Computed values

## strontium tantalum oxide (SrTa4O11) (space group P6_322)
r²SCAN results
remark: signs depend on the cell's orientation
r41^el: 0.00 pm/V

## Zn3P2S8 (space group P-4n2)
r²SCAN results
remark: signs depend on the cell's orientation
r13^el: -2.45 pm/V
r51^el: -2.37 pm/V

## wurtzite MgTe
r²SCAN and r²SCAN+rVV10 results
remark: signs depend on the cell's orientation
r33^el: -1.48 pm/V
r51^el: 0.79 pm/V
r13^el: 0.81 pm/V

## gallium sulfide (Ga2S3) (space group Cm)
r²SCAN and r²SCAN+rVV10 results
remark: signs depend on the cell's orientation
r62^el: -1.31 pm/V
r42^el: -0.54 pm/V
r31^el: 1.19 pm/V
r53^el: 1.27 pm/V
r13^el: -0.92 pm/V
r33^el: 1.57 pm/V

## calcium molybdenum nitride (Ca3MoN4) (space group Pmn2_1)
r²SCAN results
remark: signs depend on the cell's orientation
r33^el: 0.74 pm/V
r13^el: -0.54 pm/V
r23^el: -0.33 pm/V
r51^el: -0.54 pm/V
r42^el: -0.32 pm/V

## SnGeSi2 (space group I-42d)
r²SCAN results
remark: signs depend on the cell's orientation
r63^el: -0.36 pm/V
r41^el: -0.36 pm/V

## cristobalite-like GeSe2 (space group I-42d)
r²SCAN and r²SCAN+rVV10 results
remark: signs depend on the cell's orientation
r41^el: -4.76 pm/V
r63^el: -5.06 pm/V

## Ba5OS4 (space group I4)
r²SCAN and r²SCAN+rVV10 results
remark: signs depend on the cell's orientation
r51^el: 0.11 pm/V
r33^el: -1.27 pm/V
r13^el: 0.11 pm/V
r41^el: 0.00 pm/V

## CdIn4P4Se (space group R3m)
r²SCAN and r²SCAN+rVV10 results
remark: signs depend on the cell's orientation
r33^el: -4.29 pm/V
r22^el: 3.04 pm/V
r51^el: 2.24 pm/V
r13^el: 2.24 pm/V

## scandium gallium oxide (ScGaO3) (space group P6_3cm)
r²SCAN results
remark: signs depend on the cell's orientation
r33^el: -0.28 pm/V
r51^el: 0.14 pm/V
r13^el: 0.14 pm/V

## B3 BeS
r²SCAN results
remark: signs depend on the cell's orientation
r41^el: -0.44 pm/V

## yttrium gold selenide (YAuSe2) (space group Pmn2_1)
r²SCAN and r²SCAN+rVV10 results
remark: signs depend on the cell's orientation
r23^el: -1.14 pm/V
r42^el: -1.26 pm/V
r13^el: -0.80 pm/V
r33^el: -0.81 pm/V
r51^el: -0.73 pm/V

## CaZnOSe (space group P63mc)
r²SCAN results
remark: signs depend on the cell's orientation
r33^el: 1.38 pm/V
r51^el: 0.39 pm/V
r13^el: 0.32 pm/V

## Sr3GeO5 (space group I4cm)
r²SCAN results
remark: signs depend on the cell's orientation
r13^el: 0.15 pm/V
r33^el: -0.32 pm/V
r51^el: 0.15 pm/V

## NaLa2(CO3)3F (space group P-6m2)
r²SCAN results
remark: signs depend on the cell's orientation
r22^el: -1.69 pm/V

## strontium lanthanum zirconium oxide (SrLa2ZrO6) (space group R3)
r²SCAN results
remark: signs depend on the cell's orientation
r13^el: -0.24 pm/V
r11^el: -0.29 pm/V
r51^el: -0.25 pm/V
r22^el: -0.01 pm/V
r33^el: 0.13 pm/V
r41^el: 0.00 pm/V

## zinc-blende ZnS (space group F-43m)
r²SCAN results
remark: signs depend on the cell's orientation
r41^el: -1.35 pm/V

## barium indium oxide (Ba8In8O19) (space group Cm)
r²SCAN results
remark: signs depend on the cell's orientation
r13^el: -0.40 pm/V
r33^el: -0.23 pm/V
r51^el: -0.38 pm/V
r21^el: 0.14 pm/V
r31^el: -0.09 pm/V
r23^el: 0.25 pm/V

## BaCa(CO3)2 (space group P321)
r²SCAN results
remark: signs depend on the cell's orientation
r11^el: 0.29 pm/V
r41^el: 0.00 pm/V

## Ba4OBr6 (space group P6_3mc)
r²SCAN and r²SCAN+rVV10 results
remark: signs depend on the cell's orientation
r13^el: -0.10 pm/V
r51^el: -0.10 pm/V
r33^el: 0.06 pm/V

## MgGa2O4 (space group R3m)
r²SCAN results
remark: signs depend on the cell's orientation
r33^el: -0.53 pm/V
r22^el: -0.38 pm/V
r51^el: 0.16 pm/V
r13^el: 0.15 pm/V

## silver vanadium telluride (Ag3VTe4) (space group P-43m)
r²SCAN and r²SCAN+rVV10 results
remark: signs depend on the cell's orientation
r41^el: 0.08 pm/V

## Na5Y4Si4O16F (space group I-4)
r²SCAN results
remark: signs depend on the cell's orientation
r63^el: 0.01 pm/V
r41^el: 0.01 pm/V
r13^el: 0.06 pm/V
r51^el: 0.06 pm/V

## RbZn2(BO3)Cl2 (space group R32)
r²SCAN results
remark: signs depend on the cell's orientation
r11^el: 0.42 pm/V
r41^el: 0.00 pm/V